Simulation summary

HSE06 predicts that a N$_{O}$-Nb$_{Hf}$ pair in monoclinic HfO$_{2}$ (charge +1, spin 1/2, on the O site with 3 Hf at a mean 2.08 Å, about C1 symmetry, nucleus: O with 3 Hf at 2.04 to 2.13 Å, 2.79 Å from the atom with the most spin) (remark: this charge is never the stable one) has a ¹⁷O Fermi contact term of -6.21 MHz, an anisotropic ¹⁷O hyperfine coupling constant b (A∥ = a + 2b) of -4.08 MHz, a spin-up minus spin-down electron count in the atom's Voronoi cell of 0.023 electrons, a s-projected spin magnetization within the atom's PAW sphere of 0.001 electrons and an integrated p spin density inside the atomic PAW sphere of 0.020 electrons.

harmonic transition-state theory on optB88-vdW//rev-vdW-DF2 gives conversion of the ring species cyclo[CH$_{2}$CH$_{2}$CH$_{2}$CHCH]* to cyclo[CH$_{2}$CH$_{2}$CHCHCH]* with release of H* onto Pt(111) (remark: the same calculation in rev-vdW-DF2 missed its lab check on barriers) a 200 °C forward rate constant, log10(k/s⁻¹) of 5.3, a 300 °C forward rate constant, log10(k/s⁻¹) of 6.7, a 400 °C forward rate constant, log10(k/s⁻¹) of 7.7, a lg(k$_{rev}$/s⁻¹) at 300 °C, site-normalised, unit coverages of 5.1 and a log10 of the reactive uptake coefficient per gas-surface collision at T = 300 °C of 0.0.

ωB97X-D3(BJ) gives the gas-phase abstraction channel Ir(EtCp)(CO)2 + CH$_{3}$ → Ir(cyclo[C(CH$_{2}$CH$_{2}$)CHCHCHCH])(CO)$_{2}$ + CH$_{4}$ a charge on Ir in the first product from Hirshfeld population analysis of 0.04 e, a new C–H bond length in the second product of 1.10 Å, a C-H Mayer BO (bond formed, product 2) of 1.00 and a q$_{Hirshfeld}$(C) in product 2 of -0.17 e.

HSE06 predicts that missing O atom with S added, near the boundary of amorphous HfO$_{2}$ on amorphous In$_{2}$O$_{3}$ (0.0 angstroms inside the HfO$_{2}$ (amorphous) from interface 1) (remark: one site in one model) has a total spin magnetization in charge state 0 of 0.00 Bohr magnetons, a S–In bond length, the shortest bond of the S atom, in charge state 0 of 2.451 Å and an intrinsic atomic orbital (IAO) partial charge of S in charge state 0 of -0.41 e.

PBEsol (partly with r2SCAN force constants) + T-matrix predicts that a N$_{As}$ center in B3 AlAs (neutral charge state) (remark: not checked against measurements) has a first (lowest) phonon-scattering resonance frequency, from phase shifts, whether sharp or broad of 4.0 THz.

PBEsol gives (Sr, Nb) co-doped monoclinic Hf$_{0.5}$Zr$_{0.5}$O$_{2}$ (P21/c) with 6.25% Sr and 12.5% Nb on the cation sites (zero pressure, one Hf$_{13}$Zr$_{13}$Nb$_{4}$Sr$_{2}$O$_{64}$ SQS) (remark: not checked against measurements) a min(a$_{pc}$, b$_{pc}$, c$_{pc}$) of 5.130 Å, an intermediate-length cell edge in the pseudocubic setting of 5.209 Å and a longest edge of the pseudocubic cell of 5.283 Å.

harmonic transition-state theory on optB88-vdW//rev-vdW-DF2 gives the reaction RuH2(PF3)4* → RuH(PF3)4* + H* on Al/Ru-terminated RuAl(110) (remark: the same calculation in rev-vdW-DF2 missed its lab check on barriers; an earlier saddle may be higher; further bonds break past the saddle) a lg(k$_{rev}$/s⁻¹) at 300 °C, site-normalised, unit coverages of -1.9 and a log10 of the reactive uptake coefficient per gas-surface collision at T = 300 °C of 0.0.

HSE06 on r2SCAN geometries gives an O atom (bonded to 4 In; 3.72 Å from the defect) at an O vacancy holding one H (charge +1; as H on metal; the missing O was bonded to 4 In; nearest metals In at 2.0 Å, In at 2.3 Å, In at 2.5 Å, In at 2.9 Å and Zn at 3.4 Å) in amorphous In-Zn-O with In:Zn = 5:1 (remark: such values missed their lab check; a learned potential made the glass; the sign means little, as η is near 1) a C_Q(¹⁷O) of -2.96 MHz.

PBEsol gives the band of the O-H stretch of hydrogen-bonded OH bonded to Si (the lower in wavenumber of 2 such; one mode per cell) at the reacting site after the step O-H* + Hf(NMe2)4 → O-Hf(NMe2)3* + HNMe2 on (0001)-oriented β-Si$_{3}$N$_{4}$ with 6.0 OH and 6.0 NH surface species per nm² (cell covering 1.5 square nanometres) (remark: not checked against measurements; the product may have lower forms) an infrared intensity per cell for polarization perpendicular to the surface of 13 km/mol.

r2SCAN+rVV10 gives zinc blende AlN doped with 8.33% Fe on the cation sites (zero pressure, one Al$_{44}$Fe$_{4}$N$_{48}$ SQS) an effective CN of Al of 4.0, a mean Al bond length of 1.891 Å, an effective CN of Fe of 4.0, a mean Fe bond length of 1.959 Å, an effective CN of N of 4.0 and a mean N bond length of 1.895 Å.

HSE06 predicts that a Sc$_{Al}$-V$_{Al}$ pair in 2H-AlN (charge-state-specific ground-state geometry) (remark: not checked against measurements) has an ε(−1/−2) − E$_{v}$ of 2.42 eV, a pressure dependence of the (-1/-2) level above E$_{V}$, d(E$_{T}$ − E$_{V}$)/dP of 7 meV/GPa and a rate of change with pressure of E$_{C}$ − E$_{T}$ for the (-1/-2) level of 36 meV/GPa.

r2SCAN predicts that W on Si's site in 3C-SiC (F-43m) (net spin 1 μB at charge +1 and 2 μB at charge 0) (remark: such values missed their lab check) has a free-to-bound emission linewidth at 0 K (hole capture in charge state 0) of 0.38 eV.

harmonic transition-state theory on RPBE//rev-vdW-DF2 gives the dissociation of adsorbed HCOOH into adsorbed HCO and adsorbed OH on Rh(211) bearing 1.7 acetylacetonate ligands per nm² (1.78 nm² cell, acac: acetylacetonate) a 200 °C forward rate constant, log10(k/s⁻¹) of 5.3, a 300 °C forward rate constant, log10(k/s⁻¹) of 6.4, a 400 °C forward rate constant, log10(k/s⁻¹) of 7.2 and a lg(k$_{rev}$/s⁻¹) at 300 °C, site-normalised, unit coverages of 2.2.

r2SCAN with semicore states gives an O atom (bonded to 3 In and 1 Ga at 2.13 to 2.29 Å) in amorphous indium gallium zinc oxide with an atomic ratio of In:Ga:Zn = 5:1:3 (quenched sample no. 6, free of defects) (remark: such values missed their lab check; a learned potential made the glass) a C_Q(¹⁷O) of 3.06 MHz.

rev-vdW-DF2 gives I adsorbed on the Si-terminated (112) surface of tetragonal MoSi$_{2}$ with 14.5 preadsorbed F atoms per nm² (1.24 nm² of surface per periodic cell) (remark: the surface itself rearranges; the layer rearranges into a higher form than its reference, and a lower one may exist; the layer has a lower arrangement that the search missed; may include a further rebuilding of the surface) a q$_{ads}$ (Bader) of -0.29 e, a work function change upon adsorption, ΔΦ of -0.49 eV and a highest adsorbate normal-mode frequency (harmonic approximation) of 144 1/cm.

LAK on r2SCAN geometries gives an O atom (bonded to 1 In and 3 Ga; to 3 Ga without the defect; 3.44 Å from the defect) at an O vacancy (charge +2; the missing O was bonded to 2 In and 2 Zn; nearest metals In at 1.8 Å, Zn at 2.0 Å, Zn at 2.3 Å, In at 3.0 Å and Ga at 3.3 Å) in amorphous In-Ga-Zn oxide (In:Ga:Zn = 2:3:1) (remark: such values missed their lab check; a learned potential made the glass) a C_Q(¹⁷O) of 2.71 MHz.

r2SCAN gives Au at the (530)[001] Σ17 symmetric tilt GB in bcc Mo (A = 0.87 nm² per solute) (remark: not checked against measurements) a free surface segregation energy E$_{seg}$ (bulk Mo substitutional reference, most stable site on either fracture surface, exothermic negative) of -2.52 eV.

ωB97M-V/SMD//B3LYP-D4 predicts that Si–Si bond cleavage in the SiGe cluster model SiF$_{3}$-Si(GeH$_{3}$)$_{3}$ by OH⁻ in aqueous solution (microsolvated by 3 extra waters, 1 mol/L etchant, associative route) (remark: this method missed its lab check) has a ΔG(isolated reactants → H-transfer TS4) at 25 °C of -39.8 kJ mol⁻¹ and a relative free energy of the product complex (PC) at 25 °C, with the sum of the isolated reactants set to zero of -168.9 kJ mol⁻¹.

r2SCAN predicts that an Au$_{Mg}$ center in MgZnO$_{2}$ (Pmc2$_{1}$, orthorhombic) (chemically ordered alloy) (remark: this charge state isn't settled) has a QTAIM charge of the Au atom with the defect in the +1 charge state of 0.92 e.

PBEsol ΔSCF on r2SCAN geometries predicts that an N atom (bonded to 5 Ti at 2.01 to 2.11 Å; 2.2 Å from the defect's centre; 2.0 Å into the electrode from the electrode's outer plane) at a Ti vacancy (4.2 Å into the electrode from the electrode's outer plane) in a stack of MIM structure with a monoclinic HfO$_{2}$(010) dielectric and TiN(001) electrodes (remark: atoms' shifts narrowly missed their lab check; one small model of the interface; the stack has a lower, rebuilt form) has a N 1s core-electron binding energy (CEBE) from the Fermi level, with one-line calibration to experiment of 396.85 eV, a ΔBE of N 1s (reference: mean line inside the electrode, defect absent) of -0.41 eV, a N 1s binding energy shift due to initial-state effects, relative to the line averaged over the electrode interior before the defect is introduced of -0.38 eV and a final-state contribution to the N 1s core-level shift relative to the mean line inside the electrode without the defect of -0.03 eV.

RPBE//rev-vdW-DF2 predicts that TaH3Cp2 adsorbed on N-terminated ε-TaN(10-11) (remark: the same calculation in rev-vdW-DF2 missed its lab check; an adsorbate's ring lies on the surface, and has nearly left its metal) has an adsorption energy ΔE$_{ads}$ (exothermic negative) of -1.39 eV and a formation energy (reference species: Ta(s), CH$_{4}$(g), H$_{2}$(g)) of 10.93 eV.

r2SCAN predicts that a Ga atom (bonded to 4 O; 3.79 Å from the defect) at an O vacancy with one H 3.5 Å away (charge -1; as H on metal; the missing O was bonded to 3 In and 1 Zn; the metals nearest to the vacant site are Zn at 1.5 Å, Zn at 1.7 Å, Zn at 1.8 Å, Zn at 2.4 Å and Zn at 3.2 Å) in a-InGaZnO$_{4}$ (remark: not checked against measurements; a learned potential made the glass; metals trap two of the electrons, and in HSE06 such forms are almost never as stable as charge +1; includes a lasting rearrangement of the glass; without the cell's charged background, about 0.2 eV higher per unit of positive charge; with the core hole its sign may differ) has a ΔE$_{B}$(Ga 1s, initial state) with respect to the pristine-film Ga average of 0.09 eV and a change in the atom's initial-state Ga 1s binding energy on introducing the defect of 0.00 eV.

DD-PBE0 on HSE06 geometries predicts that a W$_{i}$ center in wurtzite GaN (P6$_{3}$mc, hexagonal) (charge +2, spin 1, about Cs symmetry, nucleus: N with 4 Ga at 1.99 to 2.00 Å and 1 W at 2.54 Å, 2.54 Å from the atom with the most spin) has an isotropic ¹⁴N hfcc of 14.3 MHz, a nitrogen-14 anisotropic hyperfine parameter (A∥ − a)/2 of 0.98 MHz, a C$_{Q}$(¹⁴N) of 0.30 MHz and a spin-up minus spin-down electron count in the atom's Voronoi cell of 0.071 electrons.

harmonic transition-state theory on rev-vdW-DF2 gives the reaction SiH3N(CH3)2* → N(CH3)2* + SiH3* on Ni-terminated δ-Ni2Si(100) (axes b < a < c) precovered with 5.7 CO per nm² (1.05 nm² of surface per periodic cell) (remark: this method missed its lab check on clean surfaces' barriers; the layer rearranges into a higher form than its reference, and a lower one may exist; only an estimate, as no saddle converged; may be too fast, as any rise to the separated fragments isn't counted) a log10 of the reactive uptake coefficient at 300 °C, excluding site blocking by the layer of -0.3.

rev-vdW-DF2 gives CO* → C* + O* on the Al-terminated (100) surface of NiAl a C–O distance in the transition state, breaking bond of 2.03 Å, a magnitude of the imaginary vibrational wavenumber at the saddle point, slab kept rigid of 246 1/cm, a net adsorbate charge at the transition state from Bader analysis of -3.26 e and a zero-point energy correction to the forward activation energy of -0.03 eV.

PBEsol on HSE06 geometries predicts that Hf on Al's site next to a vacancy of Al in θ-Al2O3 (C2/m) (charge +1, spin 3/2, on the Al site with 4 O at a mean 1.77 Å and the Al site with 4 O at a mean 1.77 Å, about Cs symmetry, nucleus: Al with 6 O at 1.81 to 2.01 Å, 3.51 Å from the atom with the most spin) (remark: the ground state is unsure; the isotropic part lacks core polarization) has an a$_{iso}$(²⁷Al) of -6.68 MHz and an axial part b of the aluminum-27 hyperfine interaction (A∥ = A$_{iso}$ + 2b) of 0.38 MHz.

LAK on r2SCAN geometries gives AlSb (F-43m) with Si on 6.25% of the Sb sites (1.1×10²¹ cm⁻³) (periodic array of neutral dopants, at the undoped r2SCAN+rVV10 lattice, no spin-orbit coupling) (remark: not checked against measurements) a ratio of doped to pristine band group velocity at the Fermi level, with supercell folding corrected for of 0.99, a retained spectral weight (unfolded band, Fermi surface) of 97 %, a Si-projected weight of the band at E$_{F}$ of 4.5 % and a replaced-atom character of the undoped band at the Fermi surface of 5.3 %.

PBEsol (partly with r2SCAN force constants) + T-matrix and Boltzmann transport gives an Au$_{i}$ center in zinc-blende InP (charge state +1, free-carrier scattering neglected) (remark: the same calculation in r2SCAN missed its lab check on dopants that give free carriers; the defect's scattering is probably a little low; rough, as an atom is too loosely held to be harmonic) a phonon thermal conductivity at 300 K and a defect density of 1 × 10¹⁷ cm⁻³ of 50.4 W/m·K, a lattice thermal conductivity κ$_{L}$ (300 K, 1e18 defects/cm³) of 45.4 W/m·K, a 300 K lattice thermal conductivity at a defect density of 1E19 cm-3 of 29.2 W/m·K and a κ$_{ph}$ (T = 300 K, N$_{def}$ = 1 × 10²⁰ cm⁻³) of 12.9 W/m·K.

r2SCAN predicts that Si3Ge (P-4m2) with Ga on 1.56% of the Ge sites (1.9×10²⁰ cm⁻³) (ordered alloy, periodic array of neutral dopants, at the undoped r2SCAN lattice, no spin-orbit coupling) (remark: not checked against measurements) has a shift of the valence band maximum on doping, referenced to the host atomic cores of 0.044 eV, a Bloch character retained by the valence band edge of 94 %, a Ga share of the VB edge of 2.1 %, a CBM energy of the doped crystal relative to the pristine CBM, after alignment at the host cores of 0.018 eV, an unfolded spectral weight of the conduction band minimum of 99 % and a CBM weight on Ga of 0.4 %.

HSE06 + transition-state theory with a kT/h prefactor gives a regular Si-Si bond near the interface of SiO2 on Si0.75Ge0.25(001) strained to Si (1.5 Å into the Si0.75Ge0.25 from interface 1, total charge 0, reaction: Si-Si + H2O → Si-OH + H-Si) (remark: one path at one site in one model; a route with other bond changes is lower; more than one step, with one saddle converged; HSE06 and r2SCAN have different tops; not checked against measurements) a log10 of the ZPE-corrected forward rate constant in s⁻¹ at 125 °C of -21.5, a log10 of the ZPE-corrected forward rate constant in s⁻¹ at 400 °C of -7.2, a log10 of the backward rate constant in s⁻¹, including ZPE correction, at 125 °C of -21.9 and a log10 of the backward rate constant in s⁻¹, including ZPE correction, at 400 °C of -7.4.

ωB97X-D3(BJ) predicts that the gas-phase ligand-exchange reaction Ta(CH$_{3}$)$_{3}$Cl$_{2}$ + Ga(CH$_{3}$)$_{3}$ → Ta(CH$_{3}$)$_{4}$Cl + Ga(CH$_{3}$)$_{2}$Cl has a Δ$_{r}$S(298 K, 1 bar) of 18.2 J/(mol K) and a ΣZPE(products) − ΣZPE(reactants) of -1.3 kJ mol⁻¹.

DD-r2SCAN gives a C$_{O}$-V$_{O}$ pair in monoclinic Ga$_{2}$O$_{3}$ (O sites with 4 Ga ligands, mean bond length 2.01 Å, and 3 Ga ligands, mean bond length 1.87 Å, net spin moment 1 μB when the charge is +3 and 0 μB when it is +2) (remark: one charge is never the lowest (negative U); the pair isn't bound at some charges; such barriers missed their lab check, and real ones can be far lower) a classical barrier for electron capture at charge state +3 (configuration-coordinate diagram) of 1.02 eV and a Marcus barrier for conduction-band electron capture by the +3 charge state of 1.00 eV.